Computed values

DD-PBE0 on HSE06 geometries predicts that the Ca_Al–Ge_Al pair in sapphire (aluminum oxide) (charge +2, spin 1, about C1 symmetry, nucleus: Ca with 6 O at 2.07 to 2.35 Å, part of the defect, 4.13 Å from the atom with the most spin) (remark: the isotropic part lacks core polarization) has an A_iso(⁴³Ca) of -12.8 MHz and an anisotropic ⁴³Ca hyperfine constant b (A∥ = a + 2b) of -1.65 MHz.